With DFT-r2SCAN, we obtain for an In atom (bonded to 5 O; 3.13 Å from the defect) at an O vacancy holding one H (charge +1; as H on metal; the missing O was bonded to 3 In; nearest metals In at 2.0 Å, In at 2.1 Å, In at 2.3 Å, Zn at 3.1 Å and In at 3.1 Å) in a-InGaZnO4 (remark: such values missed their lab check, which had only other elements; a learned potential made the glass) an indium-115 quadrupolar coupling C_Q of 201 MHz and an EFG asymmetry parameter η of 0.76.